* Mg2MnO3 [P-3m1]: r²SCAN+U enthalpy of formation -2.67 eV atom⁻¹
* BaMn3O4 [Fm-3m]: r²SCAN enthalpy of formation -1.78 eV atom⁻¹
* PSBr3 [Pa-3]: r²SCAN+D4 enthalpy of formation -0.36 eV atom⁻¹
* OsO2 [P21/c]: r²SCAN enthalpy of formation -1.03 eV atom⁻¹ [expt.: OsO2 (P42/mnm): formation enthalpy = -70.4 kcal/mol (298 K)]